Formula; Space group; System; Theory; Remark; Result
Sc2TaRu3Si3; Amm2; -; GGA-PBEsol; -; lowest zone-centre optic mode frequency (negative when imaginary) 101.5 1/cm
MgMoO4; C2/c; -; GGA-PBEsol; doubtful; hole eff. mass (directional harmonic avg.) 2.782 m_e
intermetallic SrMgAg2Zn2; P-3m1, no. 164; -; r²SCAN; -; formation energy per atom -0.2 eV/atom
intermetallic WMoRu2; P4/mmm, no. 123; -; r²SCAN; -; incompressibility 311 GPa
As4 Rh4 S1 Se3; Cm, no. 8; -; HSE; doubtful: it includes the strain energy of another functional's geometry; mixing enthalpy with respect to Pmn21 RhAsS and Pmn21 RhAsSe 7.599 meV per atom
hafnium platinum sulfide (HfPt2S6); R-3, no. 148; -; r²SCAN+D3(BJ)-ATM; -; volume 21 Å3/atom
intermetallic Ti2NbPt; Fm-3m, no. 225; -; GGA-PBEsol; -; "density of states within about 0.2 eV of the Fermi energy 0.979 states/eV per atom; mean Fermi velocity ⟨v_F⟩ 2.890 10⁵ m/s; modulus of rigidity (Hill average) 74.60 GPa; polycrystalline Young's modulus (Hill) 197.6 GPa; elastic stiffness c11 309.4 GPa; elastic stiffness c12 126.5 GPa"
Cd1 Hg4 Se2 Te3; Imm2, no. 44; -1% biaxial strain parallel to (010); Stillinger-Weber (force field); without LO-TO splitting; highest-frequency Γ mode without LO–TO splitting 231 1/cm
Br2 Cd3 Cl1 Sb1; Pm, no. 6; -; HSE; -; "maximum zone-centre vibrational frequency of the computational cell 234.4 1/cm; mixing enthalpy with respect to Pm Cd3SbBr3 and Pm Cd3SbCl3 -2.008 meV per atom"
magnesium manganese oxide (MgMn2O3); Immm, no. 71; -; PBEsol+SOC; not the ground state; magnetic moment 1.6 μB/atom
Sc3Pt2Zn; P4/mmm; -; r²SCAN; doubtful; density of states within about 0.2 eV of the Fermi energy 0.473 states/eV per atom
S1 Sn2 Te1; Cm, no. 8; -; PBE0; -; volume 29 Å3/atom
Cl1 La1 Te1; P4/nmm, no. 129; -; PET-OMAD-S (machine-learned potential); without LO-TO splitting; highest-frequency Γ mode without LO–TO splitting 212 1/cm
intermetallic Sc2AgAl; Cmcm, no. 63; lattice parameters set to Sc2AgZn values; r²SCAN; -; density of states within about 0.2 eV of the Fermi energy 0.669 states/eV per atom
intermetallic ScTi3Ag4; I4mm, no. 107; -; rev-vdW-DF2; -; density of states within about 0.2 eV of the Fermi energy 0.683 states/eV per atom
C2 Si1 Ti2 W1; P3m1, no. 156; -; GGA-PBEsol; -; "elastic stiffness c33 390.1 GPa; elastic stiffness c44 177.9 GPa; ν_VRH 0.249; polycrystalline P-wave velocity 7.211 km s⁻¹; polycrystalline shear wave velocity 4.169 km s⁻¹; Θ_D (elastic) 606.4 K"
rubidium potassium zinc arsenide (RbKZn2As2); P-3m1, no. 164; -; PET-OMAD-S (machine-learned potential); -; "modulus of rigidity (Hill average) 23.63 GPa; polycrystalline Young's modulus (Hill) 57.99 GPa; elastic stiffness c11 100.3 GPa; elastic stiffness c12 28.53 GPa; elastic stiffness c13 12.78 GPa; elastic stiffness c33 42.94 GPa"
ScIn3AlN5; R3m; +3% uniaxial strain along [1-100]; GGA-PBEsol; -; volume 14 Å3/atom
rubidium chloride (RbCl2); I4/mmm, no. 139; -; GGA-PBEsol; -; static k value 9
As2 Cs1 K2 Rb1 Zn1; R3m, no. 160; -; r²SCAN; -; effective mass of electrons 0.28 m_e
intermetallic YPt2Al3; P6/mmm, no. 191; -; HSE; -; "elastic stiffness c33 327.1 GPa; elastic stiffness c44 81.16 GPa; ν_VRH 0.260; polycrystalline P-wave velocity 5.258 km s⁻¹; polycrystalline shear wave velocity 2.995 km s⁻¹; Θ_D (elastic) 382.4 K"
intermetallic TiIrZnAl; F-43m, no. 216; -; GGA-PBEsol; -; "lowest zone-centre optic mode frequency (negative when imaginary) 123.2 1/cm; n_e − n_o 0.000"
Ba2 Br3 I1 O8; C2, no. 5; -; DD-r²SCANH; -; calculated energy band gap 4.3 eV
magnesium niobium oxide (Mg2Nb2O7); C2/m, no. 12; -; HSE; -; calculated minimum direct band gap 5.277 eV
yttrium indium aluminum nitride (YIn2AlN4); Cmmm, no. 65; -; PBEsol on HSE06 bands with spin–orbit coupling; -; μ_n (directional avg., T = 300 K) 964.5 cm2/V·s
yttrium indium nitride (Y3InN); Pm-3m, no. 221; +0.75% biaxial strain parallel to (001); WC; -; density of states within about 0.2 eV of the Fermi energy 0.403 states/eV per atom
strontium lead fluoride (SrPbF4); R-3m, no. 166; -; PBEsol+D3; -; effective mass of electrons 0.59 m_e
S3 Se1 Te2 Zn6; P3m1, no. 156; -; r²SCAN+rVV10; -; calculated energy band gap 0.7 eV
Mg2 Se4 Si1; Fd-3m, no. 227; pressure: 1.5 GPa; r²SCAN; -; lowest zone-centre optic mode frequency (negative when imaginary) 75.74 1/cm
rubidium palladium fluoride (Rb2PdF5); P4/mmm, no. 123; +1.2% biaxial strain parallel to (100); rev-vdW-DF2; -; calculated energy band gap 0.0 eV
intermetallic Sr4ZnTl; P4/mmm, no. 123; -; MACE-MPA-0 (machine-learned potential); -; "elastic stiffness c44 13.52 GPa; ν_VRH 0.243; polycrystalline P-wave velocity 2.947 km s⁻¹; polycrystalline shear wave velocity 1.716 km s⁻¹; Θ_D (elastic) 166.5 K"
Au3In2Sn; R32; -; GGA-PBEsol; -; "density of states within about 0.2 eV of the Fermi energy 0.391 states/eV per atom; elastic stiffness c11 73.26 GPa; elastic stiffness c12 81.95 GPa; elastic stiffness c13 80.72 GPa; elastic stiffness c33 113.5 GPa; elastic stiffness c44 -5.59 GPa"